First-principles data

NbWRuNi5 in Pmm2, -3% biaxial strain in the (001) plane
functional: PET-OMat-S (machine-learned potential)
E(ε) − E(0): 21.27 meV/atom
average in-plane stress (tensile positive): -9.474 GPa

cesium sodium zinc fluoride Cs2NaZnF6 in Fm-3m, -0.5% (111) biaxial strain
functional: PET-OMAD-S (machine-learned potential)
mean atomic volume: 16 Å^3/atom

calcium titanium tin oxide Ca2Ti2SnO8 in C2/m, uniaxial strain ε = +3% along [001]
functional: DFT-HSE06
theoretical band-gap energy: 4.7 eV

C6H4F4Br2N2 in P-1
functional: HSE06+BSE
ground-state direct-exciton binding energy: 3.259 eV
E_X (lowest bright state): 3.662 eV

manganese fluoride MnF3 in C2/c, 90° spiral magnetic order
functional: WC
max. atomic spin moment m_s: 3.549 Bohr magnetons
relative total energy (ferromagnetic start = 0): 79.16 meV per Mn atom
measured: MnF3 (monoclinic, C2/c): ordered moment 4 μB (for Mn, neutron diffraction)

ZrIr2Au in P4/mmm, +1% uniaxial strain along [001]
functional: DFT-r2SCAN
density of electronic states g(E) within roughly 0.2 eV on either side of the Fermi level: 0.750 states/eV per atom
average Fermi velocity: 3.379 10⁵ m/s
E(ε) − E(0): 1.286 meV/atom
uniaxial stress (+ tensile, − compressive): 2.325 GPa

La-Cu-Ga compound LaCu2Ga2 in P4/nmm
functional: DFT-PBEsol
remark: without LO-TO splitting
highest Γ-point phonon frequency: 218 cm^-1

Cs2ZnI4 in P21/m
functional: DFT-HSE06
theoretical minimum direct band gap: 4.215 eV

GeC in P3m1, -3% (0001) biaxial strain
functional: DFT-r2SCAN
theoretical band-gap energy: 0.0 eV

Y-Hg-Pb compound YHgPb in P63mc
functional: DFT-r2SCAN
ΔE_f: -0.4 eV/atom

cadmium mercury zinc sulfide Cd2HgZnS4 in R3m
functional: DFT-r2SCAN
ΔE_f: -0.7 eV/atom

YAgCuSn in F-43m
functional: MACE-MPA-0 (machine-learned potential)
remark: without LO-TO splitting
highest Γ-point phonon frequency: 150 cm^-1